Computed values

rev-vdW-DF2 on r²SCAN+rVV10 geometries predicts that one NH3 molecule in densified glassy SiO₂ (remark: not checked against measurements; the glass is a bond-switching model) has a solution energy at the lowest site (from the free gas, negative if bound, median over 5 cells) of -0.50 eV.